ordered SnS$_{0.4}$Te$_{0.6}$ [Cm], +2% biaxial strain in the (001) plane, other dimensions held | DFT (r2SCAN) | min. optical phonon freq. at Γ (imag. as negative) 30.64 cm⁻¹